DFT results

crystal & symmetry & case & method & remark & result \\
\hline
SrInGaSnO$_{6}$ & R3, no. 146 & on the lattice of SrAlInSnO6 & DD-PBE0 & - & computed minimum direct band gap 4.387 eV \\
TiSn2 & Fddd & - & DFT-HSE06 & - & computed band gap E$_{g}$ 0.00 eV \\
CaCo$_{2}$SiSb & I4mm, no. 107 & -2.4% biaxial strain in the (001) plane & DFT-HSE06 & without LO-TO splitting & highest optical phonon frequency at Γ 414 cm⁻¹ \\
Ba$_{2}$MgF$_{6}$ (barium magnesium fluoride) & I4/mmm, no. 139 & - & rSCAN & - & computed band gap E$_{g}$ 7.60 eV \\
intermetallic PtInSn & F-43m, no. 216 & - & LDA (VWN) & doubtful: it includes the strain energy of another functional's geometry & ΔH$_{mix}$ relative to PtSn$_{2}$ (Fm-3m) and PtIn$_{2}$ (Fm-3m) -30.29 meV/atom \\
intermetallic Ta$_{2}$ZnAl & I4/mmm, no. 139 & - & SOGGA & doubtful & average electron speed at the Fermi level 4.764 10⁵ m/s \\
intermetallic Nb$_{2}$IrRh & P4/mmm, no. 123 & - & DFT-PBEsol & - & formation energy from the elements -0.48 eV/atom \\
Au2Pt & Immm & on the lattice of Rh2Pt & DFT-r2SCAN & - & average nearest-neighbor distance 2.711 Å; average distance from the Au site to its 12 nearest neighbors 2.721 Å \\
cubic BaMoO$_{3}$ & - & -1% uniaxial strain along [111] & DFT-r2SCAN & without LO-TO splitting & highest optical phonon frequency at Γ 540 cm⁻¹ \\
Fr$_{2}$NbSeI$_{4}$Cl & I4mm, no. 107 & - & DFT-PBEsol & doubtful & average ε$_{∞}$ 5.592; n$_{avg}$ (long-wavelength limit, mean over directions) 2.365 \\
SnGeSSe & Pmn2$_{1}$, no. 31 & - & DFT (LDA) & - & average electron effective mass 0.19 m₀ \\
Sn$_{3}$Ge$_{3}$S$_{2}$Te$_{4}$ & Cm, no. 8 & - & DFT-PBEsol & doubtful: the cells may differ in a second way, such as a distortion that only some of them made, so their differences needn't come from the stated change & ω$_{max}$(Γ) of the simulation cell 196.9 cm⁻¹ \\